Simulation summary

Calculations on monoclinic CCl$_3$F$_3$Ge (space group C2/m) with r2SCAN+D3(BJ) yield a calculated E$_{gap}$ of 5.23 eV.